layered hexagonal (held flat) Al0.67Sc0.33N with P on 2.08% of the anion sites, stress-free, one quasi-random Al32Sc16PN47 cell by DFT-r2SCAN (remark: not checked against measurements) → E − Ewz 125.8 meV per formula unit
amorphous Ga-Zn oxide (Ga:Zn = 1:1), O atom (bonded to 1 Ga and 2 Zn at 1.84 to 1.96 Å), defect-free, quenched sample 3 by LAK on r2SCAN geometries (remark: such values missed their lab check; a learned potential made the glass) → ¹⁷O quadrupolar coupling constant C_Q 3.29 MHz
zircon-type HfO4Si, Cu atom occupying a Hf lattice site, charge -1, spin 1, about C2v symmetry, nucleus: O with 1 Si at 1.62 Å, 1 Cu at 2.18 Å and 1 Hf at 2.19 Å, 2.18 Å from the atom with the most spin, mean of 2 alike by DD-PBE0 on HSE06 geometries → isotropic ¹⁷O hyperfine constant A_iso -24.6 MHz, anisotropic ¹⁷O hyperfine coupling constant b (A∥ = a + 2b) -5.35 MHz, nuclear quadrupole coupling constant of ¹⁷O 3.72 MHz, net spin within the atom's Voronoi cell 0.059 electrons
gaseous HfCl3(OPh), name: trichloro(phenoxo)hafnium by binary-encounter-Bethe (BEB) theory on G0W0 levels//ωB97X-D3(BJ) (remark: not checked against measurements) → total ionization cross section at an incident electron energy of 10 eV 0.201 Å², total ionization cross section at an incident electron energy of 12 eV 0.866 Å², total ionization cross section at an incident electron energy of 15 eV 4.17 Å², total ionization cross section at an incident electron energy of 20 eV 10.8 Å², total ionization cross section at an incident electron energy of 30 eV 20.0 Å², total ionization cross section at an incident electron energy of 50 eV 27.3 Å²
In-Zn-O in the amorphous phase (In:Zn at. ratio 5:1), In atom (bonded to 5 O; 2.87 Å from the defect) at an O vacancy holding two H (charge 0; as two H on metals; the missing O was bonded to 3 In; nearest metals In at 2.0 Å, In at 2.3 Å, In at 2.5 Å, Zn at 2.9 Å and In at 3.4 Å) by DFT-r2SCAN (remark: not checked against measurements; a learned potential made the glass; with the core hole its sign may differ) → initial-state indium 1s core-electron binding energy minus its mean value in the film without defects 0.24 eV, In 1s binding energy shift in the initial-state approximation, relative to the same atom without the defect -0.03 eV
hydroxylated monoclinic ZrO2(-111), with 4.5 bridging OH per nm², reaction O-H* + Zr(NEt2)4 → O-Zr(NEt2)3* + HNEt2 (first ligand exchange), cell area 1.33 nm² by transition-state theory on HSE06-D3(BJ)//r2SCAN+rVV10 (remark: r2SCAN+rVV10 missed its lab check on barriers; a barrierless path may exist) → log10 surface reaction rate constant (s⁻¹, from the adsorbed state, 100 °C) 11.3, log10 surface reaction rate constant (s⁻¹, from the adsorbed state, 200 °C) 11.6, log10 surface reaction rate constant (s⁻¹, from the adsorbed state, 300 °C) 11.8, log10 surface reaction rate constant (s⁻¹, from the adsorbed state, 400 °C) 11.9
gas-phase dissociative ionization e⁻ + V(NtBu)H3 → V(NtBu)H2⁺ (rearranged) + H + 2 e⁻ by B2GP-PLYP-D3(BJ)//ωB97X-D3(BJ) (remark: not checked against measurements; spin-contaminated) → 0 K thermochemical threshold energy 9.22 eV
TiAlN2 (I41/amd), S trapped at a vacancy of Ti, S next to 2 N, one Al atom moved from its own site to a site of Ti, including the vacancy's formation, S taken from S2 gas, removed Ti referred to the pure element by RPBE on rescaled r2SCAN geometries (remark: not checked against measurements) → E_sol (no ZPE) 6.14 eV, E_sol incl. r2SCAN ZPE 6.20 eV
the reaction Mo(OH)Cl4* → MoOCl4* + H* on Si-terminated Mo5Si3(110) by rev-vdW-DF2 (remark: this method missed its lab check) → forward barrier Ea,fwd, referenced to the adsorbed reactant 0.82 eV
NF3 adsorption on Si(100)-2×1 with a single F on each atom of every dimer, 0.85 intact molecules per nm² by r2SCAN+rVV10 (remark: at best metastable, as a reacted form is lower in r2SCAN+rVV10) → surface preparation energy (distortion to the adsorption geometry) 0.01 eV, adsorbate distortion energy 0.02 eV, ΔE_int of the deformed adsorbate and slab -0.30 eV, ΔEc,nl on adsorption (nonlocal dispersion term) -0.17 eV, change in zero-point energy upon adsorption 0.02 eV, highest adsorbate harmonic frequency 1047 cm-1
O2* on p-cymene-precovered Ru(10-15) (0.6 cymene/nm²), 1.69 nm² cell, cymene: p-cymene by rev-vdW-DF2 (remark: an adsorbed state may be short-lived; it may split as it lands; the search may have missed a lower arrangement of the layer) → net QTAIM charge on the adsorbate -0.86 e, adsorbate-induced work function change 0.28 eV, largest harmonic frequency of the adsorbed species 611 cm-1
β-Si3N4(0001) with 6.0 NH2/nm² and 6.0 NH/nm², band of the twist of NH2 bonded to Hf and Si (mixed with the rock of NH2 bonded to Hf and Si; the lower in wavenumber of 2 such; one mode per cell) at the reacting site before the step N-HfCl(NH2)2* + NH3 → N-Hf(NH2)3* + HCl (earlier: HfCl4 binds at N-H and loses Cl as HCl, then NH3 replaces the grafted group's Cl with NH2, releasing HCl (twice)), 1.5 nm² surface cell by DFT-PBEsol (remark: not checked against measurements; rough, from few k-points) → in-plane IR intensity per cell (x + y) 88 km/mol
zinc-blende GaAs (F-43m), Be on Ga's site next to N on As's site, charge -1, C3v symmetry, atom: the defect's N, with 1 Be and 3 Ga as neighbours by DFT-r2SCAN → largest principal self-force constant with all other atoms frozen 11.1 eV/Å², on-site force constant along the intermediate principal axis (all other atoms fixed) 9.98 eV/Å², smallest eigenvalue of the on-site force-constant matrix with all other atoms held fixed 9.97 eV/Å²
In-Zn-O in the amorphous phase (In:Zn at. ratio 1:2), Zn atom (bonded to 4 O; 3.92 Å from the defect) at an O vacancy (charge 0; the missing O was bonded to 2 In and 1 Zn; nearest metals Zn at 1.6 Å, In at 1.7 Å, In at 1.8 Å, In at 3.3 Å and Zn at 3.6 Å) by HSE06 on r2SCAN geometries (remark: such values missed their lab check; a learned potential made the glass) → ⁶⁷Zn quadrupole coupling constant (C_Q) 16.6 MHz
clean (10-10) surface of wurtzite ZnO, surface Zn atom (bonded to 3 O, and to Cl of the adsorbate; 0.2 Å below the adsorbate-free surface's top heavy atom; one of 2 alike) beside reacted BCl3 (split into BCl2 (on O and Zn) and Cl (on Zn)), at a coverage of 0.75/nm² by r2SCAN+rVV10 (remark: other products may be lower) → shortest Zn–O bond length 1.85 Å, Zn-O bond length (max) 1.96 Å, Zn–Cl bond length to the adsorbate 2.53 Å
monoclinic HfO2 (P21/c), S on O's site next to Sn on Hf's site, charge +1, spin 1/2, on the O site with 3 Hf at a mean 2.08 Å, about C1 symmetry, nucleus: Hf with 6 O at 2.03 to 2.23 Å and 1 S at 2.82 Å, 2.82 Å from the atom with the most spin by DD-PBE0 on HSE06 geometries (remark: this charge is never the stable one) → net spin within the atom's Voronoi cell 0.033 electrons